Calculated properties

NiPdGe (space group P4/nmm), (001) surface / PET-MAD, on structures that it relaxed and DFT didn't (remark: on (001), next to Pd) / dissociative adsorption barrier of gas-phase H2 (MLIP, on MLIP-relaxed structures): 1.10 eV / H2 dissociation TS energy from a machine-learning potential on structures it optimized: 1.10 eV / H2 dissociation final-state energy E_FS (adjacent fragments, ML potential energies and geometries): 0.88 eV